DFT results

crystal & case & theory & remark & result \\
\hline
α-cristobalite SiO2(101) with 4.9 NH2 per nm² & etch step (*O)2SiF2 + HF(g) + H2O(g) → (*O)SiF3 + *OH + H2O(g) (HF breaking the Si-O back bond, with H2O as the proton's relay; once the site has reacted with 1 HF), 1.63 nm² cell & transition-state theory on r2SCAN+rVV10 & this method missed its lab check on barriers; the surface is metastable, as it has a lower form & common logarithm of the rate coefficient in s⁻¹ for crossing the barrier from the adsorbed state at 25 °C -7.4; common logarithm of the rate coefficient in s⁻¹ for crossing the barrier from the adsorbed state at 250 °C 0.4; common logarithm of the rate coefficient in s⁻¹ for crossing the barrier from the adsorbed state at 600 °C 4.6 \\
(2×1) Si(100) with one fluorine atom chemisorbed on each atom of the surface dimers & etch step (*Si)2(*SiF)SiF → the surface without it + SiF2(g) (SiF2 leaving, with its neighbour's F; doped with As; As in place of a subsurface Si, two bonds from the site), 1.18 nm² cell & transition-state theory on rev-vdW-DF2//r2SCAN+rVV10 & r2SCAN+rVV10 missed its lab check on barriers; a state is metallic, and so sensitive to the k-mesh; for the first to leave a perfect terrace; for very heavy doping, and the dopant's effect is uncertain by about 0.1 eV; the products lie above the transition state; the saddle may be that of another motion & log₁₀[k(25 °C)/s⁻¹] for the barrier-crossing step -38.4; log₁₀[k(250 °C)/s⁻¹] for the barrier-crossing step -15.0; log₁₀[k(600 °C)/s⁻¹] for the barrier-crossing step -2.5 \\
surface-hydroxylated α-Al$_2$O$_3$(0001) with 15.3 OH_br per nm² & etch step *Al + *OH + HF(g) + H2O(g) → *Al-F + H2O(g) + H2O(g) (HF turning OH into H2O, with H2O as the proton's relay), 1.37 nm² cell & transition-state theory on HSE06-D3(BJ)//r2SCAN+rVV10 & not checked against measurements; a lower path may exist; a surface atom is also pulled from its site; the products lie above the transition state & log10 of the unimolecular rate constant in s⁻¹ at 25 °C, adsorbed state to transition state -17.1; log10 of the unimolecular rate constant in s⁻¹ at 250 °C, adsorbed state to transition state -4.6; log10 of the unimolecular rate constant in s⁻¹ at 600 °C, adsorbed state to transition state 2.0 \\
β-Si$_3$N$_4$(0001) functionalized with 6.0 NH$_2$ and 6.0 NH per square nanometer & reaction N-H* + AlH3(NEtMe2) → N-AlH2(NEtMe2)* + H2 (first ligand exchange), 1.50 nm² cell & transition-state theory on rev-vdW-DF2//r2SCAN+rVV10 & r2SCAN+rVV10 missed its lab check on barriers & common logarithm of the rate coefficient in s⁻¹ for reaction from the adsorbed state at T = 100 °C 0.7; common logarithm of the rate coefficient in s⁻¹ for reaction from the adsorbed state at T = 200 °C 3.3; common logarithm of the rate coefficient in s⁻¹ for reaction from the adsorbed state at T = 300 °C 5.0; common logarithm of the rate coefficient in s⁻¹ for reaction from the adsorbed state at T = 400 °C 6.2 \\
dimerized Ge(100)-(2×1), θ(H) = 1 ML, one H on every dimer atom & reaction Ge-H* + InMe3 → Ge-Me* + InHMe2 (ligand's swap with surface hydrogen), 1.28 nm² cell & transition-state theory on ωB97M-V//r2SCAN+rVV10 & not checked against measurements & log10 of the rate coefficient in s⁻¹ for crossing the barrier out of the adsorbed state at 300 °C -0.6; log10 of the rate coefficient in s⁻¹ for crossing the barrier out of the adsorbed state at 400 °C 1.3 \\
hydroxylated monoclinic HfO$_2$ (001) with a bridging OH density of 7.6 nm⁻² & reaction O-H* + O-SiH(NMe2)2* → (O)2SiH(NMe2)* + HNMe2 (later ligand exchange; following O-H* + SiH(NMe2)3 → O-SiH(NMe2)2* + HNMe2; the grafted Si is bonded to one O of the surface), 1.06 nm² cell & transition-state theory on RPBE//r2SCAN+rVV10 & r2SCAN+rVV10 missed its lab check on barriers; a higher saddle may lie on the way; a lower path may exist & common logarithm of the barrier-crossing rate coefficient in s⁻¹ at 100 °C 2.9; common logarithm of the barrier-crossing rate coefficient in s⁻¹ at 200 °C 5.0; common logarithm of the barrier-crossing rate coefficient in s⁻¹ at 300 °C 6.3; common logarithm of the barrier-crossing rate coefficient in s⁻¹ at 400 °C 7.2 \\